First-principles data

## double perovskite Ba2YBiO6 in Fm-3m
r2SCAN meta-GGA results
5p-projected electron count per Ba site in the occupied bands: 5.9
mean energy of the filled barium 5p states measured from the valence band edge: -10.81 eV
4d-projected electron count per Y site in the occupied bands: 1.4
mean energy of the filled yttrium 4d states measured from the valence band edge: -2.19 eV
6s-projected electron count per Bi site in the occupied bands: 0.9
mean energy of the filled bismuth 6s states measured from the valence band edge: -8.16 eV

## CaLa$_{2}$In$_{3}$ in P$\bar{3}$m1
r2SCAN meta-GGA results
5d-projected electron count per La site in the occupied bands: 2.3
La 5d-band center vs. E$_{F}$ (occupied states): -1.94 eV
4f-projected electron count per La site in the occupied bands: 0.1
La 4f-band center vs. E$_{F}$ (occupied states): -0.94 eV
5s-projected electron count per In site in the occupied bands: 1.3
In 5s-band center vs. E$_{F}$ (occupied states): -5.41 eV

## Co2ErSi2 in I4/mmm
r2SCAN meta-GGA results
5d-projected electron count per Er site in the occupied bands: 2.3
Er 5d-band center vs. E$_{F}$ (occupied states): -3.23 eV
3d-projected electron count per Co site in the occupied bands: 8.0
Co 3d-band center vs. E$_{F}$ (occupied states): -2.20 eV
3p-projected electron count per Si site in the occupied bands: 3.0
Si 3p-band center vs. E$_{F}$ (occupied states): -3.87 eV

## Y$_{2}$NiPtC in P4/mmm
r2SCAN meta-GGA results
2p-projected electron count per C site in the occupied bands: 3.5
C 2p-band center vs. E$_{F}$ (occupied states): -3.41 eV

## C10H18MnN4O10 in C2/m
r²SCAN+U+rVV10 results
2p-projected electron count per N site in the occupied bands: 3.0
mean energy of the filled nitrogen 2p states measured from the valence band edge: -4.68 eV
1s-projected electron count per H site in the occupied bands: 0.4
mean energy of the filled hydrogen 1s states measured from the valence band edge: -7.69 eV
3d-projected electron count per Mn site in the occupied bands: 5.2
mean energy of the filled manganese 3d states measured from the valence band edge: -2.33 eV

## La$_{2}$RuZnC in P4/mmm
r2SCAN meta-GGA results
3d-projected electron count per Zn site in the occupied bands: 10
Zn 3d-band center vs. E$_{F}$ (occupied states): -7.32 eV
2p-projected electron count per C site in the occupied bands: 3.1
C 2p-band center vs. E$_{F}$ (occupied states): -3.07 eV

## ScZr$_{2}$Au$_{6}$ in C2/m
r2SCAN meta-GGA results
3d-projected electron count per Sc site in the occupied bands: 1.8
Sc 3d-band center vs. E$_{F}$ (occupied states): -2.96 eV
4d-projected electron count per Zr site in the occupied bands: 3.1
Zr 4d-band center vs. E$_{F}$ (occupied states): -2.79 eV
5d-projected electron count per Au site in the occupied bands: 9.6
Au 5d-band center vs. E$_{F}$ (occupied states): -5.17 eV

## C$_{6}$H$_{4}$B$_{2}$Cl$_{6}$N$_{2}$Se in C2/c
r²SCAN+rVV10 results
2p-projected electron count per C site in the occupied bands: 2.8
mean energy of the filled carbon 2p states measured from the valence band edge: -4.59 eV
1s-projected electron count per H site in the occupied bands: 0.7
mean energy of the filled hydrogen 1s states measured from the valence band edge: -5.19 eV
2p-projected electron count per B site in the occupied bands: 1.3
mean energy of the filled boron 2p states measured from the valence band edge: -4.50 eV

## Rb2AgF6 in I4/mmm
r2SCAN meta-GGA results
4p-projected electron count per Rb site in the occupied bands: 6.0
mean energy of the filled rubidium 4p states measured from the valence band edge: -7.74 eV
4d-projected electron count per Ag site in the occupied bands: 8.6
mean energy of the filled silver 4d states measured from the valence band edge: -5.05 eV
2p-projected electron count per F site in the occupied bands: 5.6
mean energy of the filled fluorine 2p states measured from the valence band edge: -2.48 eV

## NbPd$_{12}$In$_{3}$ in P4/mmm
r2SCAN meta-GGA results
5p-projected electron count per In site in the occupied bands: 1.9
In 5p-band center vs. E$_{F}$ (occupied states): -3.64 eV

## Sr$_{2}$Au$_{4}$Ge$_{3}$Sb in P$\bar{4}$m2
r2SCAN meta-GGA results
5d-projected electron count per Au site in the occupied bands: 9.6
Au 5d-band center vs. E$_{F}$ (occupied states): -5.05 eV
4s-projected electron count per Ge site in the occupied bands: 1.7
Ge 4s-band center vs. E$_{F}$ (occupied states): -8.47 eV
4p-projected electron count per Ge site in the occupied bands: 3.2
Ge 4p-band center vs. E$_{F}$ (occupied states): -3.21 eV

## C$_{9}$H$_{19}$AlN$_{2}$ in Pmmn
r²SCAN+rVV10 results
2p-projected electron count per C site in the occupied bands: 3.1
mean energy of the filled carbon 2p states measured from the valence band edge: -5.20 eV

## Au4In3Ga4 in Immm
r2SCAN meta-GGA results
4s-projected electron count per Ga site in the occupied bands: 1.3
Ga 4s-band center vs. E$_{F}$ (occupied states): -6.13 eV
4p-projected electron count per Ga site in the occupied bands: 2.1
Ga 4p-band center vs. E$_{F}$ (occupied states): -3.96 eV

## SrNbTeO$_{6}$ in P$\bar{3}$1c
r2SCAN meta-GGA results
2p-projected electron count per O site in the occupied bands: 4.9
O 2p-band center vs. E$_{F}$ (occupied states): -4.89 eV

## Tl$_{2}$PbO$_{4}$ in Fd$\bar{3}$m
r2SCAN meta-GGA results
6p-projected electron count per Pb site in the occupied bands: 0.9
mean energy of the filled lead 6p states measured from the valence band edge: -3.27 eV
2p-projected electron count per O site in the occupied bands: 4.9
mean energy of the filled oxygen 2p states measured from the valence band edge: -2.97 eV

## Na$_{2}$Sb(SO$_{4}$)F$_{3}$ in Cmce
r2SCAN meta-GGA results
2p-projected electron count per O site in the occupied bands: 4.9
mean energy of the filled oxygen 2p states measured from the valence band edge: -2.86 eV
2p-projected electron count per F site in the occupied bands: 5.6
mean energy of the filled fluorine 2p states measured from the valence band edge: -3.65 eV